transition-state theory on rev-vdW-DF2 on r²SCAN+rVV10 geometries predicts that one He atom in a-Na2Si2O5 (remark: not checked against measurements; a learned potential made the glass; uncertain by an order of magnitude or more; a real film may be far more permeable; in some cells the top is approximate, as no saddle converged) has a log10 permeability in mol/(m s Pa) at 25 °C (dilute-gas limit, median of 5 cells) of -24.5, a log10 permeability in mol/(m s Pa) at 200 °C (dilute-gas limit, median of 5 cells) of -20.1 and a log10 permeability in mol/(m s Pa) at 400 °C (dilute-gas limit, median of 5 cells) of -17.9.
transition-state theory on r²SCAN+rVV10 predicts that one He atom in a-TiSi2O6 (at one cell's bottleneck, in a ring of 2 Ti, 4 Si and 6 O atoms, centred 2 Å from the nearest atom of the undisturbed glass, closest contact He to O 2.32 Å) (remark: not checked against measurements; a learned potential made the glass; uncertain by an order of magnitude or more; a real film may be far more permeable) has a log10 permeability coefficient (mol m⁻¹ s⁻¹ Pa⁻¹) for that cell at 25 °C, dilute gas of -17.8, a log10 permeability coefficient (mol m⁻¹ s⁻¹ Pa⁻¹) for that cell at 200 °C, dilute gas of -16.1, a log10 permeability coefficient (mol m⁻¹ s⁻¹ Pa⁻¹) for that cell at 400 °C, dilute gas of -15.1 and a log10 permeability coefficient (mol m⁻¹ s⁻¹ Pa⁻¹) for that cell at 900 °C, dilute gas of -14.2.